Calculated properties

LaYC₄ (space group No. 65) / LDA / theoretical band gap E_g: 0.0 eV
CdS (space group No. 160), +0.75% (0001) biaxial strain / MACE-MPA-0 (machine-learned potential) / lowest optical phonon frequency at Γ (imaginary shown as negative): 27.82 1/cm
Sc₄N₂O₃ (space group No. 12) / PBEsol / lowest optical phonon frequency at Γ (imaginary shown as negative): 146.7 1/cm / relative permittivity ε_r (electronic contribution, averaged over directions): 6.017 / direction-averaged n(0): 2.453
CsMg₄PAs₂ (space group No. 123), at a pressure of 1.5 GPa / LDA (remark: without LO-TO splitting) / top zone-centre optical mode: 331 1/cm
Ge₂Bi₂STe₄ (space group No. 160) / HSE06 / theoretical band gap E_g: 0.9 eV
AlInGa₄P₄Sb₂ (space group No. 1) / PBEsol (remark: doubtful: it relaxed to a cell whose proportions differ from the given one's by over 8%) / formation enthalpy: -0.3 eV per atom
HfZrSn₂S₈ (space group No. 119) / PBEsol / lowest optical phonon frequency at Γ (imaginary shown as negative): -59.28 1/cm
zinc-blende InSb (space group No. 216), uniaxial [110] strain of +3.6%, laterally clamped / GAM / elastic strain energy: 8.049 meV per atom / σ (uniaxial, tension positive): 1.869 GPa
Cu₂MoBr₆ (space group No. 148), -2.4% (0001) biaxial strain / rVV10 / atomic volume: 25 Å³ per atom
Zn7Se4S2Te (space group Cm), +1.8% shear strain between [001] and [010] / SevenNet-l3i5+D3(BJ) (machine-learned potential) / elastic strain energy: 0.722 meV per atom / shear stress: 0.570 GPa
ZrVGe (space group No. 139) / HSE06 / atomic volume: 17 Å³ per atom
Zr2AlN (space group R-3m) / PET-OMAD-S (machine-learned potential) (remark: without LO-TO splitting) / top zone-centre optical mode: 537 1/cm